First-principles data

At the r2SCAN+rVV10 on rescaled rev-vdW-DF2 geometries level, a single ruthenium solute atom on a substitutional site 3.6 Å below the (100) surface of copper (remark: the same calculation in rev-vdW-DF2 missed its lab check on pure metals) shows a reaction energy ΔE for host + Ru(s) → Ru-substituted host + Cu(s) of 1.04 eV and an energy of segregation from the corresponding site 5.4 Å deep to this site (negative if favorable) of 0.05 eV.

According to r2SCAN+rVV10, the reaction Si-C + H2 → Si-H + H-C of one molecule with one Si-C bond in amorphous SiBCN with 8% H (modelled as Si28B24N54C8H10) (at one 1.82 Å bond picked for a low transition state, with the attacked Si bonded to 3 N and 1 C, and the leaving C to 1 B and 2 Si at angles of 106° and 133° to the bond, in the product) (remark: the glass is a bond-switching model; other bonds change too; the attacked bond doesn't fully break) has a Si–C distance (attacked atom to leaving atom) of 1.98 Å, a distance from the molecule-derived attacking H to the attacked Si site of 1.55 Å, a distance d(H–H) between the molecule's attacking atom and the atom being transferred of 2.27 Å and a distance d(C–H) between the leaving and transferred atoms of 1.11 Å.

At the ωB97X-D3(BJ) level, gaseous AlF2(NH2) (name: amidodifluoroaluminium) shows a centre-to-ligand Al–F distance of 1.647 Å, an Al–N separation of 1.749 Å, an angle between two Al–F bonds of 119 deg and a ∠F–Al–N of 121 deg.

At the ωB97M-V/C-PCM//B3LYP-D4 level, wet-chemical oxidation of the Ge-H bond in GeH$_{2}$(GeH$_{3}$)-H (cluster model for Ge) with an aqueous H$_{2}$O$_{2}$ solution (oxidation in a single elementary step, 1 molar etchant, 3 more waters included explicitly) (remark: this method missed its lab check; the change with temperature is unreliable; B3LYP-D4 and ωB97M-V disagree, so the saddle may be misplaced; probably too high, as this functional overestimates saddles with a long O-O bond; ωB97M-V's barriers for Ge and SiGe are far above those from measured etch rates) shows a lg(k/s⁻¹) per bond from Eyring theory at 80 °C and c(etchant) = 1 mol/L of -15.2.

At the DFT (r2SCAN) level, a complex of Cl substituting for C and the Si vacancy (Cl$_\text{C}$–V$_\text{Si}$) in 4H-SiC (4H polytype, charge -1, on the Si site with 4 C at 1.88 to 1.89 Å and the C site with 4 Si at 1.88 to 1.90 Å, atom: Cl with 3 Si at 2.26 to 2.30 Å, part of the defect) shows a ground-state Bader charge of Cl of -0.87 e.

According to rev-vdW-DF2 on r2SCAN+rVV10 geometries, the reaction Si-N + H2O → Si-OH + H-N of one molecule with one Si-N bond in amorphous Si4O5N2 (at one 1.73 Å bond picked as typical, with the attacked Si bonded to 2 O and 2 N, and the leaving N to 3 Si at angles of 107° and 129° to the bond) (remark: barely checked against measurements; a learned potential made the glass; other bonds change too; probably about 0.2 eV too low, to judge by coupled cluster on molecules; includes the molecule's move from another atom, where it may react more easily; the attacked bond doesn't fully break) has a barrier height from the molecule's lowest-energy configuration adjacent to the bond of 1.89 eV.

At the ωB97M-V//r2SCAN+rVV10 level, the reaction Hf(hfac)3* + Cl* + Hhfac(g) → Hf(hfac)4* + HCl(g) at a top Hf atom (originally bonded to 4 O and 3 Cl) on chlorinated monoclinic HfO2(-111), with 9.2 Cl per nm² (1.31 nm² cell) (remark: not checked against measurements; a state may be metastable; crowded by its periodic images; includes the strain of a crowded layer; may include a rearrangement of the surface) shows an energy of reaction for ligand uptake of -0.20 eV.

At the r2SCAN + transition-state theory with r2SCAN vibrations level, the Al vacancy (V$_\text{Al}$) in Al$_{2}$Ti in Cmmm (with lattice parameters ordered a < b) (remark: this method missed its lab check on diffusion in compounds) shows a log10 of the defect diffusion coefficient along the b axis in cm²/s at 300 °C of -16.1.

At the DFT (r2SCAN) level, an O atom (bonded to 1 In and 2 Ga; 2.90 Å from the defect) at an O vacancy (charge 0; the missing O was bonded to 2 In and 1 Ga; nearest metals Ga at 1.7 Å, In at 1.9 Å, In at 2.0 Å, Ga at 3.7 Å and In at 3.7 Å) in a-InGaO (In:Ga = 1:1) (remark: not checked against measurements; a learned potential made the glass; the structure isn't a minimum in HSE06; with the core hole its sign may differ) shows an initial-state O 1s core-level binding energy shift relative to the O average in the defect-free film of 0.27 eV and an initial-state oxygen 1s core-electron binding energy minus that of the same atom without the defect of 0.03 eV.

According to PBE0-D3(BJ)/SMD//B3LYP-D4, hydrolytic B-O cleavage of B(OH)$_{2}$-OSi(OH)$_{3}$ (a cluster representing borosilicate glass) by aqueous acid (H$_{3}$O⁺) (3 additional explicit water molecules, 1 M etchant, associative mechanism) (remark: this method missed its lab check; probably too high, as the hydronium must stay beside the bond) has a Gibbs free energy barrier at 25 °C (largest rise from the reactants or any preceding minimum) of 73.6 kJ mol⁻¹ and a lg(k/s⁻¹) per bond from Eyring theory at 25 °C and c(etchant) = 1 mol/L of -0.1.

According to ωB97X-D3(BJ), gaseous SnMe3Ph⁻ (doublet, anion of: trimethyl(phenyl)tin) (remark: the ion is at best metastable) has a shortest center-to-ligand Sn-C distance of 2.193 Å, a maximum centre-to-ligand Sn–C distance of 2.286 Å, a smallest ∠(C–Sn–C) of 93 deg and a maximum bond angle θ(C-Sn-C) of 165 deg.

According to PBEsol on r2SCAN geometries, vacancy-mediated Ru diffusion in ZrC in Fm$\bar{3}$m (substitutional on the Zr site, paired with V_Zr) (remark: the same calculation in r2SCAN missed its lab check; a lower resting form isn't counted; a lower path may be missing) has an activation energy of diffusion at a fixed vacancy concentration of 2.68 eV.

At the r2SCAN+rVV10 with PBEsol's Born charges and ε∞ level, Ruddlesden-Popper Sr$_{3}$Ti$_{2}$O$_{7}$ in which potassium occupies 2 of the Sr sites and tantalum occupies 2 of the Ti sites in each 2-formula-unit cell (lowest arrangement found, stress-free, space group C2, the ideal Ruddlesden-Popper cell's axes a ≤ b, single domain at 0 K and fixed strain) (remark: this method missed its lab check) shows a ΔD/(ε$_{0}$ ΔE) along a between E = ±1 MV/cm of 75.1, a field-induced polarization along a at 1 MV/cm of 6.56 μC/cm² and an energy storage density at 1 MV/cm along the a axis of 3.13 J/cm³.

At the RPBE//r2SCAN+rVV10 level, the reaction 1/2 I2(g) → I(surface) on I/Ir(111) with 3.9 I atoms nm⁻² adsorbed on the originally clean surface (simulation cell with a 0.76 nm² cross-section parallel to the surface) (remark: r2SCAN+rVV10 missed its lab check) shows an integral reaction energy at this coverage, averaged from zero coverage of -1.20 eV and an average ΔE of reaction over the coverage range from 1.3 per nm² to the present coverage of -1.14 eV.

According to r2SCAN+rVV10//rev-vdW-DF2, the reaction CH3N(CH)CH2* + O* → CH3N(CH)CH* + OH* on Mo(110) (remark: not checked against measurements) has a ΔE of reaction with adsorbates at infinite separation of 0.76 eV.

According to r2SCAN molecular dynamics, a primary S recoil in MoS$_{2}$ (2H phase, PKA bonded to 3 Mo atoms, 150-atom cell at 0 K, r2SCAN+rVV10 lattice constants, PKA launched ~3° off [000$\bar{1}$] and 128° from the vector to a bonded neighbour, aimed 0.2 Å wide of the Mo atom 4.7 Å in front) has a max. PKA displacement (E$_{PKA}$ = 6.91 eV) of 1.64 Å, a max. PKA displacement (E$_{PKA}$ = 7.57 eV) of 1.81 Å, a max. PKA displacement (E$_{PKA}$ = 8.29 eV) of 2.41 Å, a max. PKA displacement (E$_{PKA}$ = 9.95 eV) of 2.44 Å, a max. PKA displacement (E$_{PKA}$ = 11.9 eV) of 2.64 Å and a max. PKA displacement (E$_{PKA}$ = 14.3 eV) of 2.79 Å.

According to ωB97M-V//r2SCAN+rVV10, the reaction O-H* + HfCp2Cl2 → O-Hf(C5H5)Cl2* + CpH (HfCp2Cl2 = dichlorobis(cyclopentadienyl)hafnium) at a full inhibitor layer of bis(dimethylamino)dimethylsilane (bound by SiMe2(NMe2)2 + H* → SiC4H12N* + C2H7N; 2.1 per nm²) on amorphous SiO2 with 4.1 OH per nm² (1.45 nm² cell) (remark: not checked against measurements; one patch of a glass that a learned potential made; the slab has a lower form) has a saddle-point energy relative to the isolated reactants of 1.40 eV, an activation barrier relative to the adsorbed state of 2.39 eV, a ΔE‡ shift of the TS level by the inhibitor (inhibited − uninhibited, best site on each) of 1.21 eV, a reaction energy from the separated reactants to the adsorbed products of 0.65 eV and an energy of the separated products relative to the separated reactants of 0.31 eV.

According to PBE0-D3(BJ)//ωB97X-D3(BJ), the gas-phase protolysis MoF6 + (CH3)3CNH2 → Mo((CH3)3CNH)F5 + HF (remark: the same calculation in ωB97M-V missed its lab check on transition metals' reaction enthalpies) has an enthalpy change from reactants to products at 298 K of -0.7 kJ mol⁻¹.

According to r2SCAN-D4//ωB97X-D3(BJ), the gas-phase dissociative electron attachment e⁻ + BMe(OMe) → BMe + OCH3⁻ (remark: not checked against measurements) has a thermochemical threshold at 0 K of 3.48 eV.

At the DFT (r2SCAN) level, La$_{4}$RuCd in F$\bar{4}$3m (crystal structure from r2SCAN) shows a mean Fermi velocity v$_{F}$ of 1.64 ×10⁵ m/s.

According to B2GP-PLYP-D3(BJ)//ωB97X-D3(BJ), the reaction SiHFClI(g) → SiHFI(g) + Cl(g) (remark: not checked against measurements) has a bond dissociation energy at 0 K of 4.67 eV.

According to harmonic transition-state theory on rev-vdW-DF2, Ti(CH$_{3}$C(CH$_{2}$)CH$_{3}$)F$_{3}$* → TiF$_{3}$* + CH$_{3}$C(CH$_{2}$)CH$_{3}$* on the Al-terminated Al$_{3}$Ti(110) surface (remark: this method missed its lab check on barriers; no saddle was found on the path) has a log10 k$_{f}$(200 °C) in s⁻¹ of 8.4, a log10 k$_{f}$(300 °C) in s⁻¹ of 9.9, a log10 k$_{f}$(400 °C) in s⁻¹ of 10.9 and a 300 °C reverse rate constant per site at unit coverages, log10(k/s⁻¹) of 11.7.

At the r2SCAN+rVV10 level, the reaction O-H* + HfCl4 → O-HfCl3* + HCl on OH-covered wurtzite CoO(0001) (5.7 bridging OH/nm²) as a model for the native oxide on Co (cell footprint 1.40 nm²) (remark: this method missed its lab check on barriers; includes a rearrangement of the surface; other bonds change too; the products lie above the transition state; the saddle covers only an earlier part of the step; the saddle covers only part of the step) shows an activation barrier relative to the adsorbed state of 0.53 eV.

According to PBE0-D3(BJ), gaseous CrO2(NH2)2 has a d_Cr-O (central atom-ligand bond) of 1.550 Å, a d_Cr-N (central atom-ligand bond) of 1.799 Å, an IAO partial charge of the central Cr atom of 1.44 e and a net Bader charge on the Cr center of 2.11 e.

At the hybrid DFT (HSE06) level, Tc substituting for In (Tc$_\text{In}$) in bixbyite In$_{2}$O$_{3}$ in Ia$\bar{3}$ (minimum-energy configuration at every charge state) (remark: the supercell may bias an open shell's anisotropy; not checked against measurements) shows a min. slope of formation energy vs. (001) biaxial tensile strain across orientational variants of the defect, q = +2, E$_{F}$ = VBM of 35 meV/%, a maximum dE_f/dε over defect orientations for biaxial tensile strain in the (001) plane, q = +2, E$_{F}$ at the VBM of 50 meV/%, a dE_f/dε for uniaxial stress ∥ [110] (ε > 0 in tension, q = +2, E$_{F}$ = E$_{VBM}$, min. over orientations) of 11 meV/% and an upper limit over orientations of the formation energy vs. tensile strain slope, uniaxial stress along [110], charge +2, Fermi energy at the valence band edge of 17 meV/%.

According to ωB97M-V//ωB97X-D3(BJ), the gas-phase ion-pair formation e⁻ + MoCpBr → MoBr⁺ + Cp⁻ + e⁻ (remark: not checked against measurements) has a thermochemical threshold at 0 K of 9.95 eV.

At the DD-RSH-CAM level, the Fe interstitial (Fe$_\text{i}$) in B$_{4}$C in Cm (remark: a lower state may be missing; this method missed its lab check on levels) shows a ZPL for capture of a valence-band hole (initial charge state 0) of 2.64 eV, a structural relaxation energy after a defect of charge 0 captures a hole of 0.47 eV, an average phonon energy for hole capture in charge state 0 of 64 meV, a lower bound on the electron–phonon coupling strength (Huang–Rhys S) for hole capture at defect charge 0 of 7.3, a classical barrier for nonradiative hole capture in charge state 0 of 2.49 eV and a PL peak position for radiative hole capture by the 0 charge state of 2.17 eV.

According to DFT (r2SCAN), an In atom (bonded to 5 O; 2.92 Å from the defect) at interstitial H (charge -1; as H on metal; nearest metals In at 1.9 Å, In at 2.1 Å, In at 2.9 Å, In at 3.2 Å and In at 3.7 Å) in amorphous 3:1:1 indium-gallium-zinc oxide (remark: not checked against measurements; a learned potential made the glass; usually not the lowest form at this charge; includes a lasting rearrangement of the glass; without the cell's charged background, about 0.2 eV higher per unit of positive charge; with the core hole its sign may differ) has an initial-state In 1s core-level binding energy shift relative to the In average in the defect-free film of 0.21 eV and an initial-state indium 1s core-electron binding energy minus that of the same atom without the defect of -0.04 eV.

At the PBEsol (partly with r2SCAN force constants) + T-matrix and Boltzmann transport level, Re substituting for In (Re$_\text{In}$) in ZB InP (neutral defects, 1 × 10²⁰ cm⁻³, 300 K, RTA) (remark: the same calculation in r2SCAN missed its lab check; from a small supercell, whose images affect the defect strongly) shows a 50% accumulation frequency of the lattice thermal conductivity of 1.2 THz and a MFP at the 50% point of the phonon thermal conductivity accumulation function of 530 nm.

At the ωB97M-V//r2SCAN+rVV10 level, the reaction Al(PMe3)* + 3 F* → Al vacancy + AlF3(PMe3)(g) at a top Al atom (originally bonded to 5 F) on (11$\bar{2}$0) surface of α-AlF$_{3}$ (simulation cell with a 1.39 nm² cross-section parallel to the surface) (remark: not checked against measurements) shows an etch product desorption energy of 4.22 eV.

At the transition-state theory on optB88-vdW//r2SCAN+rVV10 (no better than guessing on published processes) level, the initial uptake of tricarbonyl(1,3-cyclohexadiene)ruthenium after the inhibitor acetic acid (100 Pa; a full layer wherever it stays) on clean (0001) surface of ruthenium in comparison with amorphous SiO$_{2}$ bearing 4.1 OH per square nanometer (precursor gas at 10 Pa) (remark: r2SCAN+rVV10 missed its lab check on sticking probabilities; first steps on ideal surfaces, not a film's selectivity; one patch of a glass that a learned potential made; the slab has a lower form; this approach missed its lab check on selectivity; uptake on Ru(0001) is rough) shows a log10 of the uptake rate ratio of Ru(0001) to SiO$_{2}$ at 150 °C of -14.9.

According to HSE06 on r2SCAN+rVV10 geometries, polar orthorhombic ZrO$_{2}$ (space group 29) with a cation-site Ce fraction of 6.25% (uniform switching through the tetragonal structure, (001) film, ε$_{biax}$ = -3%, one quasirandom Zr$_{30}$Ce$_{2}$O$_{64}$ cell) (remark: not checked against measurements) has a polarization reversal barrier of 31.6 meV per formula unit.